DFT results

When gaseous MoO2(OH)2 (name: dihydroxodioxomolybdenum) is calculated with ωB97M-V without VV10//ωB97X-D3(BJ) (remark: not checked against measurements), the mean static electronic polarizability is 7.74 Å³.

We ran r²SCAN+rVV10 on an isolated Cu adatom on Ru(0001) under 1.5% biaxial compressive strain (remark: not checked against measurements; the program warned about an electronic state) and found that its hopping diffusion barrier in the easiest direction is 0.114 eV.

We ran harmonic transition-state theory on rev-vdW-DF2 on the reaction RhCp(CO)* → Rh(Cp)* + CO* on Rh(111) (remark: this method missed its lab check on barriers) and found that its log10 of the forward rate constant in s⁻¹ (200 °C) is 10.4, its log10 of the forward rate constant in s⁻¹ (300 °C) is 11.0, its log10 of the forward rate constant in s⁻¹ (400 °C) is 11.4 and its log10 of the backward rate constant in s⁻¹ (300 °C, per site at unit coverages) is 10.3.

When the band of the bend of GaH bonded to three N (9 modes per cell) on GaN(0001), with H on three in four of the top Ga atoms (cell area 1.0 nm²) is calculated with rev-vdW-DF2 (remark: the slab has an unscreened polarization field), the harmonic wavenumber (intensity-weighted mean) is 532 cm-1.

When the NH3-assisted Si-O hydrolysis step in aqueous etching of SiO2 (modeled by the SiF3-OSi(OH)3 cluster) (associative attack at 1 molar etchant, with 3 more water molecules included explicitly) is calculated with ωB97M-V/C-PCM//B3LYP-D4 (remark: this method missed its lab check; the change with temperature is unreliable), the log10 of the Eyring rate per bond in s⁻¹ (80 °C, 1 mol/L of etchant) is 1.9.

We ran r²SCAN + Landauer transport on the Σ3 (22-1)/(001)[1-10] asymmetric tilt grain boundary in CsCl-type RuAl (remark: this method missed its lab check on pure metals' clean boundaries) and found that its specific resistance is 1.75 fΩ m², its mean electron reflection probability (incident from the (22-1) grain) is 71.1 %, its mean electron reflection probability (incident from the (001) grain) is 68.5 % and its Landauer conductance per area is 0.3987 ×10¹⁵ S/m².

We ran r²SCAN on r²SCAN+rVV10 geometries on a free-standing (001) film of 6 cation layers cut from polar orthorhombic (Pca21) ZrO2 (polar axis c, with 1 × (OH⁻ added on the positive face and H⁺ added on the negative face) per 27 Å² cell) (remark: not checked against measurements) and found that its surface energy (mean of both faces, relative to the crystal and free H2O at 0 K) is 1.23 J/m2, its energy relative to the bulk monoclinic (P21/c) phase and free H2O at 0 K is 391.9 meV per cation and its energy of the crystal that it was cut from relative to the bulk monoclinic (P21/c) phase is 50.0 meV per cation.

We ran PBEsol (partly with r²SCAN force constants) + T-matrix and Boltzmann transport on the Si vacancy in 4H-SiC (4H structure, k site of the Si sublattice, defect charge +2, phonon-carrier scattering excluded, isotropic average) (remark: the same calculation in r2SCAN missed its lab check on dopants that give free carriers; the defect's scattering is probably a little low; the change in the bonds probably reaches beyond the atoms calculated; rough, as it's largely extrapolated to long waves; rough, as its electronic state depends on the k-points; a lower structure may have been missed; this charge state may not be the stable one; sensitive to a small gap between the defect's levels) and found that its lattice thermal conductivity at 300 K (1e21 defects/cm³) is 42.7 W/(m K).